Simulation summary

- Pt₃PdSi₄ (space group Pm, no. 6), [100] axis strained uniaxially by -0.75%: RPBE+SOC density of states within about 0.2 eV of the Fermi level 0.236 states/eV per atom
- Ba₂TiPbO₆ (space group Amm2, no. 38): GGA-PBEsol lattice constant a 8.143 Å, lattice constant b 5.939 Å, lattice constant c 6.005 Å, density 7.155 g/cm³, mean distance to the nearest neighbour 2.128 Å
- spinel Co3Se4 (space group Fd-3m): PW91 calculated band gap 0.00 eV
- ordered Zr₀.₅Ti₀.₅VN₂ (space group P2/m, no. 10), biaxial ε_∥ = -2.4%, (001) plane: GGA-PBE (remark: doubtful) volume 9.5 Å³ per atom
- K2TlAlBr6 (space group Fm-3m): GGA-PBEsol density 3.832 g/cm³, mean distance to the nearest neighbour 2.841 Å, lattice constant a 11.10 Å, mean distance from the Al site to its 6 nearest neighbours 2.498 Å
- Ca₂LaTaO₆ (space group Pmm2, no. 25), under an applied pressure of 2 GPa: r²SCAN volume 16.5 Å³ per atom
- Bi₂Sb₄SeTe₈ (space group Cm, no. 8), biaxial ε_∥ = +1.5%, (100) plane: r2SCAN+D3(BJ) volume 33.4 Å³ per atom
- ordered Sc₀.₅Al₀.₅N (space group P4/mmm, no. 123): GGA-PBE shear modulus (Hill average) 170.1 GPa, Young's modulus (Hill average) 402.8 GPa, elastic constant C11 466.0 GPa, elastic constant C12 52.00 GPa, elastic constant C13 126.7 GPa